r2SCAN+rVV10 gives orthorhombic Ba2 O7 Sb2 (Imma, no. 74) a formation energy of -2.32 eV atom⁻¹.
LDA gives monoclinic As1 Hg2 P2 Pb2 Sb1 (C2, no. 5) (remark: doubtful: it includes the strain energy of another functional's geometry) a formation energy of 0.20 eV atom⁻¹.
PBEsol predicts that monoclinic Hg1 S4 Sn2 Zn1 (C2/m, no. 12) has a formation energy of -0.39 eV atom⁻¹.
PBEsol gives hexagonal Mo1 Pt3 Ru3 Ta1 (P-6m2, no. 187) a formation energy of -0.36 eV atom⁻¹.
MS-PBEl gives BaWF6 (Fm-3m) a formation energy of -2.71 eV atom⁻¹.
PET-MAD-S 1.6 (machine-learned potential) gives orthorhombic ordered SnSb0.5As2.5 (Fmm2, no. 42) a formation energy of 0.00 eV atom⁻¹.
HSE06 gives Sc2VZnN (P4/mmm) (remark: doubtful: it includes the strain energy of another functional's geometry) a formation energy of -0.99 eV atom⁻¹.
SCAN predicts that rhombohedral As1 In1 N1 Sb1 (R3m, no. 160) (remark: doubtful: it includes the strain energy of another functional's geometry) has a formation energy of 0.35 eV atom⁻¹.
r2SCAN+SOC gives tetragonal Cu2 Ga1 La1 Ti1 (I-4m2, no. 119) a formation energy of -0.27 eV atom⁻¹.
r²SCAN predicts that ZnHg2SSe2 (Cmc21) has a formation energy of -0.46 eV atom⁻¹.
rSCAN predicts that tetragonal Cd2 Hg1 S4 Zn1 (P-42m, no. 111) (remark: doubtful: it includes the strain energy of another functional's geometry) has a formation energy of -0.71 eV atom⁻¹.
MACE-MPA-0 (machine-learned potential) predicts that tetragonal Cu1 Ni2 W1 (P4/mmm, no. 123) has a formation energy of 0.01 eV atom⁻¹.